Simulation summary

r²SCAN gives CuHg2GaS4 in I-4 a volume of 22.0 Å³/atom.

GGA-PBEsol gives Li2GeSe3 in Imm2 ((001)-plane biaxial strain: +2%) a volume of 23.5 Å³/atom.

PET-OMAD-S (machine-learned potential) gives ScRu6P4 in P-6m2 a volume of 13.4 Å³/atom.

vdW-DF-cx gives Ta2NbRh in P4/mmm a volume of 16.6 Å³/atom.